When Heusler Cu2HfAl (crystal structure from r2SCAN) is calculated with r2SCAN with spin–orbit coupling + Boltzmann transport with a constant mean free path (remark: not checked against measurements), the transverse orbital magnetoresistance Δρ/ρ at Bλ = 100 T nm (averaged over three axes) is 0.20 %, the transverse orbital magnetoresistance Δρ/ρ at Bλ = 1000 T nm (averaged over three axes) is 10 %, the ordinary (orbital) longitudinal magnetoresistance averaged over three axes at a field–mean-free-path product of 100 T nm is 0.27 % and the ordinary (orbital) longitudinal magnetoresistance averaged over three axes at a field–mean-free-path product of 1000 T nm is 13 %.